{"compound": "rhombohedral Pb₃CdSnS₅(112̄0)", "space_group": "R3m, rhombohedral", "system": "8.2 Å thick layer", "method": "mBEEF", "computed electronic band gap [eV]": 1.8}